[LDA on r²SCAN+rVV10 geometries] a free-standing (001) film of 6 cation layers cut from polar orthorhombic (Pca21) Hf0.5Zr0.5O2, polar axis c, Hf and Zr in alternate planes, 1×2 cell, with 2 × (OH⁻ added on the positive face and H⁺ added on the negative face), doped with 1 Ce for Hf per 53 Å² cell, dopants in the outermost cation layer at the polarization's positive face (remark: not checked against measurements): Ce solution energy with fluorite CeO₂ as the Ce source and monoclinic HfO₂ as the sink = -0.205 eV per Ce